Cd4Zn3S5Te2 [R3m] by HSE => calculated max. energy gap near EF 0.489 eV, calculated energy of the lowest unoccupied state relative to the highest occupied state 0.489 eV